Simulation summary

Crystal	Space group	Case	Functional	Remark	Formation energy [eV]
YRu<sub>6</sub>As<sub>4</sub>	#187	neutral native yttrium interstitial, 33 atoms per supercell, pure elements as reference	HSE06	doubtful: it includes the strain energy of another functional's geometry	4.9
Cu<sub>2</sub>TeBr<sub>6</sub>	#148	neutral tellurium-on-copper antisite, 36 atoms per supercell, pure elements as reference	rVV10	-	1.9
LiBaInCl<sub>6</sub>	#149	neutral native chlorine interstitial, 27 atoms per supercell, pure elements as reference	r2SCAN	-	0.7
LaPtAs	#194	neutral lanthanum vacancy, 24 atoms per supercell, pure elements as reference	optB88-vdW	doubtful: it includes the strain energy of another functional's geometry	4.6